{"compound": "Gd replacing Al at the 180° (101̄0) DW in wurtzite-phase AlN", "system": "IDB* zigzag wall, q = 0, 185 Å² of wall per defect", "method": "r²SCAN+rVV10", "remark": "not checked against measurements", "defect–domain-wall binding energy (positive = attractive) [eV]": 0.044, "magnitude of the defect energy difference between the two domains [eV]": 0.000}